## B substituting for Si at the coincidence interface of B20 CoSi(001) with Ti-terminated TiN(111), substituting for Si 1.1 Å from the interface plane, one solute atom per 1.15 nm², matched at 6:15 surface cells, rotated by 0°, TiN strained by 1.5% and -2.4%
r2SCAN results
remark: not checked against measurements; an idealized interface, with no sites tried inside the TiN; the host has moments that may be an artifact; the interface was relaxed in a higher electronic state
segregation energy from a substitutional site in bulk CoSi (negative if bound): -0.62 eV

## S substituting for Si at the coincidence interface of B20 CoSi(001) with Ta-terminated WC-type TaN(0001), Si-site substitutional solute 1.0 Å off the interface plane, 1 solute per 1.54 nm², 8:21 surface-cell ratio, 0° in-plane rotation, TaN under -0.5% and -1.5% strain
r2SCAN results
remark: not checked against measurements; an idealized interface, with no sites tried inside the TaN; the host has moments that may be an artifact; the interface was relaxed in a higher electronic state
segregation energy from a substitutional site in bulk CoSi (negative if bound): -0.98 eV

## Sb substituting for Si at the coincidence interface of B20 CoSi(001) with O-terminated α-quartz SiO2(0001), substituting for Si 0.6 Å from the interface plane, one solute atom per 1.54 nm², matched at 8:7 surface cells, rotated by 0°, SiO2 strained by 2.9% and 1.8%
r2SCAN results
remark: not checked against measurements; an idealized interface, with no sites tried inside the SiO2; the partner has distorted; the host has moments that may be an artifact; the interface was relaxed in a higher electronic state; the solute relaxes over 1 Å off that site
segregation energy from a substitutional site in bulk CoSi (negative if bound): -2.07 eV

## S substituting for Co at the coincidence interface of B20 CoSi(001) with two sheets of graphene, 0.77 nm² per solute atom, 4:15 coincidence of surface unit cells, 15° in-plane rotation, strain in graphene of 0.8% and -3%
r2SCAN+rVV10 results
remark: not checked against measurements; an idealized interface, with no sites tried inside the graphene; may not be fully relaxed; the host has moments that may be an artifact; the interface was relaxed in a higher electronic state; the solute relaxes over 1 Å off that site
segregation energy from a substitutional site in bulk CoSi (negative if bound) (most stable site): -4.67 eV